Simulation summary

compound  space group  case  functional  density of states N(E) averaged over approximately EF ± 0.2 eV [states/eV per atom]  average vF [10⁵ m/s]
NiCu3  Cmmm  pressure: 4.5 GPa  SCAN  0.475  5.846